Computed values

1. solid Zr(hmds)2Cl2, molecular crystal, space group P212121, 4 formula units per primitive cell, hypothetical packing copied from the Ti analogue: r²SCAN+rVV10//rev-vdW-DF2 (remark: the same calculation in rev-vdW-DF2 missed its lab check on differences between like compounds; the real compound may be bridged, and far less volatile) static sublimation energy without vibrational contributions 117.0 kJ mol⁻¹, enthalpy of sublimation at 298 K, estimated as the static sublimation energy minus 2RT 112.1 kJ mol⁻¹